DFT results

formula; symmetry; system; experimental value; functional; remark; result
SrCu3SO3; Pm; -; -; r²SCAN; -; "mass per unit volume 4.675 g cm⁻³; lattice parameter β (conventional cell) 112.6 degrees; average distance from S to its 3 nearest neighbors 2.177 Å"
CuAu5; Cmmm; -; -; r²SCAN; -; "mass per unit volume 17.46 g cm⁻³; mean NN distance 2.799 Å; length of lattice vector a 4.001 Å; lattice parameter b 12.10 Å; c 4.119 Å; average of the 12 shortest interatomic distances from the Cu site 2.837 Å"
trigonal Pt1 Ru1; P-3m1, #164; -; -; r²SCAN; -; "mass per unit volume 16.98 g cm⁻³; mean NN distance 2.644 Å; length of lattice vector a 2.735 Å; c 8.942 Å; average of the 12 shortest interatomic distances from the Pt site 2.779 Å"
monoclinic O7 Sc2 Sn2; C2/m, #12; -; -; HSE06; -; "mass per unit volume 4.619 g cm⁻³; mean NN distance 1.962 Å; length of lattice vector a 6.516 Å; lattice parameter b 9.205 Å; c 5.373 Å; lattice parameter β (conventional cell) 101.4 degrees"
trigonal Al2 S3 Y1; P-3m1, #164; -; -; PBEsol; -; "mass per unit volume 3.788 g cm⁻³; mean NN distance 2.539 Å; length of lattice vector a 3.521 Å; c 9.761 Å; average of the 6 shortest interatomic distances from the Al site 2.502 Å"
monoclinic As1 Sb3 Se2 Y6; C2, #5; -; -; r²SCAN; -; "mass per unit volume 5.786 g cm⁻³; mean NN distance 2.948 Å; length of lattice vector a 7.360 Å; lattice parameter b 12.73 Å; c 7.352 Å; lattice parameter β (conventional cell) 109.4 degrees"
monoclinic C2 Pb1 Si5; Cm, #8; -; -; r²SCAN; -; "mass per unit volume 4.779 g cm⁻³; mean NN distance 2.085 Å; length of lattice vector a 11.28 Å; lattice parameter b 3.131 Å; c 7.388 Å; lattice parameter β (conventional cell) 98.25 degrees"
orthorhombic O8 Sn3 Ti1; Immm, #71; -; -; HSE06; -; "mass per unit volume 6.349 g cm⁻³; mean NN distance 1.996 Å; length of lattice vector a 6.268 Å; lattice parameter b 6.656 Å; c 6.670 Å; average distance from Sn to its 6 nearest neighbors 2.055 Å"
hexagonal Al2 Hf3 In3; P-62m, #189; -; -; r²SCAN; -; "mass per unit volume 9.477 g cm⁻³; mean NN distance 2.887 Å; length of lattice vector a 7.644 Å; c 3.234 Å; average of the 12 shortest interatomic distances from the Hf site 3.056 Å"
triclinic Mn1 Nb1 O6 V1; P1, #1; -; -; PBEsol; -; "mass per unit volume 3.935 g cm⁻³; mean NN distance 1.799 Å; length of lattice vector a 3.620 Å; lattice parameter b 5.259 Å; c 7.052 Å; average of the 4 shortest interatomic distances from the Mn site 2.092 Å"
monoclinic ordered PbS0.4Te0.6; C2/m, #12; -; -; r²SCAN; -; "mass per unit volume 7.857 g cm⁻³; mean NN distance 3.113 Å; length of lattice vector a 7.728 Å; lattice parameter b 4.461 Å; c 18.36 Å; lattice parameter β (conventional cell) 98.06 degrees"
orthorhombic Al2 As3 Ga2 N1; Pmm2, #25; -; -; HSE06; -; "mass per unit volume 4.675 g cm⁻³; mean NN distance 2.279 Å; length of lattice vector a 3.784 Å; lattice parameter b 3.840 Å; c 10.57 Å; average of the 4 shortest interatomic distances from the N site 2.090 Å"
tetragonal ordered CsLiS0.5Se0.5; P4mm, #99; -; -; PBEsol; -; "mass per unit volume 4.105 g cm⁻³; mean NN distance 2.870 Å; length of lattice vector a 4.512 Å; c 7.762 Å; mean radius of the first coordination shell around the cesium site 3.622 Å"
orthorhombic Au1 In1 S1 Te1; I2_12_12_1, #24; -; -; r²SCAN; -; "mass per unit volume 6.884 g cm⁻³; mean NN distance 2.584 Å; length of lattice vector a 6.089 Å; lattice parameter b 6.114 Å; c 12.22 Å; average of the 4 shortest interatomic distances from the Au site 2.641 Å"
tetragonal ordered CuSn0.5Ge0.5Te2; I-42m, #121; -; -; PBEsol; -; "mass per unit volume 5.778 g cm⁻³; mean NN distance 2.615 Å; length of lattice vector a 6.153 Å; c 12.58 Å; average of the 4 shortest interatomic distances from the Cu site 2.534 Å"
orthorhombic As3 Sc4 Se1; Cmmm, #65; -; -; r²SCAN; -; "mass per unit volume 4.905 g cm⁻³; mean NN distance 2.715 Å; length of lattice vector a 7.744 Å; lattice parameter b 10.94 Å; c 3.866 Å; average of the 6 shortest interatomic distances from the Se site 2.776 Å"
rhombohedral Hg5 Mg2 S7; R3m, #160; -; -; HSE06; -; "mass per unit volume 6.053 g cm⁻³; mean NN distance 2.516 Å; length of lattice vector a 4.143 Å; average of the 4 shortest interatomic distances from the Hg site 2.555 Å"
tetragonal Co1 Fe2 Mn1; I4/mmm, #139; -; -; PBEsol; doubtful; "mass per unit volume 8.890 g cm⁻³; mean NN distance 2.454 Å; length of lattice vector a 3.471 Å; c 6.994 Å; average of the 12 shortest interatomic distances from the Co site 2.461 Å"
trigonal ordered BeZn2S2.5Se0.5; P3m1, #156; -; -; r²SCAN; -; "mass per unit volume 3.907 g cm⁻³; mean NN distance 2.232 Å; length of lattice vector a 3.721 Å; c 18.39 Å; average of the 4 shortest interatomic distances from the Be site 2.203 Å"
tetragonal S2 V3; I4/mmm, #139; -; -; rVV10; -; "mass per unit volume 4.733 g cm⁻³; mean NN distance 2.439 Å; length of lattice vector a 3.118 Å; c 15.66 Å; average of the 5 shortest interatomic distances from the S site 2.439 Å"
cubic Ga1 Mn2 Ti1; Fm-3m, #225; +1.2% (001) biaxial strain; -; r²SCAN; doubtful; "mass per unit volume 6.552 g cm⁻³; mean NN distance 2.656 Å; minimum first-shell coordination distance d_min of Ga 2.656 Å; first-shell Ga bond distance (max.) 2.656 Å; lattice strain perpendicular to the (001) planes -1.196 %"
HfRhBi; F-43m; -; -; r²SCAN; -; "mass per unit volume 12.55 g cm⁻³; mean NN distance 2.762 Å; length of lattice vector a 6.379 Å; average of the 4 shortest interatomic distances from the Bi site 2.762 Å"
cubic Ba3 Y1; Fm-3m, #225; -; -; r²SCAN; -; "mass per unit volume 3.955 g cm⁻³; mean NN distance 4.087 Å; length of lattice vector a 9.440 Å; average of the 8 shortest interatomic distances from the Y site 4.087 Å"
YLi5F8; I-4m2; -; -; HSE06; -; "mass per unit volume 3.249 g cm⁻³; mean NN distance 1.944 Å; length of lattice vector a 6.637 Å; c 6.394 Å; average of the 8 shortest interatomic distances from the Y site 2.279 Å"
hexagonal Mo1 Te2; P6_3mc, #186; -; Mo1 Te2 (hexagonal, P63/mmc): density 7.7 g/cm³ (298 K); r2SCAN+rVV10; -; "mass per unit volume 7.454 g cm⁻³; mean NN distance 2.721 Å; length of lattice vector a 3.547 Å; c 28.73 Å; d_min(Mo–any atom) 2.720 Å"
hexagonal Cu1 In1 Y1; P6_3/mmc, #194; -; -; PBEsol; -; "mass per unit volume 7.113 g cm⁻³; mean NN distance 2.807 Å; length of lattice vector a 4.564 Å; c 6.918 Å; average of the 14 shortest interatomic distances from the Y site 3.196 Å"
CsMgH2F; P4/mmm; -; -; r²SCAN; -; "mass per unit volume 3.913 g cm⁻³; mean NN distance 2.283 Å; length of lattice vector a 4.253 Å; c 4.181 Å; average of the 6 shortest interatomic distances from the Mg site 2.115 Å"
trigonal O1 S5 Ti3; P31m, #157; -; -; r2SCAN+D3(BJ); -; "mass per unit volume 3.199 g cm⁻³; mean NN distance 2.212 Å; length of lattice vector a 5.773 Å; c 5.753 Å; average distance from S to its 3 nearest neighbors 2.421 Å; average distance from O to its 3 nearest neighbors 1.960 Å"
cubic Nb1 Ta2; Fd-3m, #227; -; -; r²SCAN; -; "mass per unit volume 13.38 g cm⁻³; mean NN distance 2.869 Å; length of lattice vector a 7.672 Å; average of the 16 shortest interatomic distances from the Nb site 3.216 Å"
Ta4CuNi2; Cmmm; -; -; r²SCAN; -; "mass per unit volume 14.56 g cm⁻³; mean NN distance 2.552 Å; length of lattice vector a 4.891 Å; lattice parameter b 8.438 Å; c 5.001 Å; average distance from Cu to its 4 nearest neighbors 2.438 Å"
CrC; Cmcm; -; -; PBEsol; -; "mass per unit volume 6.751 g cm⁻³; mean NN distance 1.976 Å; length of lattice vector a 2.608 Å; lattice parameter b 7.060 Å; c 3.421 Å; average of the 2 shortest interatomic distances from the C site 2.002 Å"
orthorhombic O4 P1 Sb1; Cmcm, #63; -; O4 P1 Sb1 (P21/m): density 4.45 g/cm³ (X-ray density); HSE06; -; "mass per unit volume 4.287 g cm⁻³; mean NN distance 1.633 Å; length of lattice vector a 6.840 Å; lattice parameter b 6.635 Å; c 7.401 Å; average of the 8 shortest interatomic distances from the Sb site 2.478 Å"